Simulation summary

r2SCAN gives YNi3ZnAl in P2/m a density of 6.81 g cm⁻³, an E_compound − E_competing phases of 17 meV/atom, a cohesive energy of the solid of 4.34 eV atom⁻¹ and a density of states at the Fermi level of 0.58 per eV per atom.